Calculated properties

Rh2(acetylenedicarboxylate)₂(dabco) by PBE-D3 -> binding of CF4 19.3 kJ/mol, density 1.09 g/cm³, largest sphere that fits 6.99 Å, largest sphere that passes 5.7 Å
Rh2(fumarate)(fumarate)(tetrazine) by the DFT code (rVV10) -> binding of CF4 26.8 kJ/mol, density 1.10 g/cm³, largest sphere that fits 7.05 Å, largest sphere that passes 5.5 Å